First-principles data

| Crystal | Symmetry | Functional | Remark | Formation energy referenced to the C2221 phases of Y3TaO7 and Y3NbO7 [meV per atom] |
|---|---|---|---|---|
| Y6TaNbO14 | C2 | LDA | doubtful: it includes the strain energy of another functional's geometry | 0.083 |